DFT results

Within HLE16, HgMg₃S₄ in R3m is found to have a computed band gap of 2.4 eV. YTlSTe in R3m was studied in DFT (LDA), where its Debye temperature ΘD from the average sound velocity equals 189.2 K. Ca2SnSe2S2 in Pbam was studied in r²SCAN+D3(BJ)-ATM, where its average volume per atom equals 24 A^3/atom. RbCdP in P6₃/mmc was studied in PET-OMat-S (machine-learned potential), where its bulk modulus B equals 27 GPa. Within DFT-PBEsol, CaLuZn in I4mm is found to have a bulk modulus B of 41 GPa. Sc₂MoZn in P4/mmm was studied in optB86b-vdW, where its density of electronic states g(E) within roughly 0.2 eV on either side of the Fermi level equals 1.218 states/eV per atom and its avg. Fermi velocity vF equals 3.430 10⁵ m/s. KBiTi₂O₆ in P4mm was studied in DD-r²SCANH, where its computed smallest direct gap equals 4.655 eV. Experiment gives K0.5Bi0.5TiO3 (alloy, P4mm) an optical gap of 3.01 eV (ceramic, direct, (αhν)^2 plot, UV-visible Tauc plot). SrAcInO₄ in I4mm was studied in DFT-PBEsol, where its minimum optical phonon frequency ω_min at the Γ point (imaginary modes negative) equals -55.18 cm⁻¹, its ε∞ (isotropic average) equals 4.455, its zero-frequency electronic refractive index (directional average) equals 2.111 and its birefringence n∥ − n⊥ relative to the optic axis equals 0.039. TlSbF6 in R-3m (+4.5% shear strain between [1-100] and [11-20]) was studied in MN15-L, where its computed band gap equals 4.6 eV. SrInAgSe₃ in Cmcm was studied in DFT-PBEsol, where its formation enthalpy equals -0.8 eV per atom. Within HISS, In₃Ga₅Se₅S₃ in P3m1 is found to have a computed smallest direct gap of 2.029 eV. Within DFT-r2SCAN, BaAgGe in P4/nmm is found to have a phonon-limited basal-plane resistivity at room temperature of 48.47 μΩ-cm, a c-axis electron-phonon resistivity at room temperature of 781.9 μΩ-cm, an electron-phonon mass enhancement parameter λ of 0.583 and a mean free path le of conduction electrons at room temperature of 3.299 nm.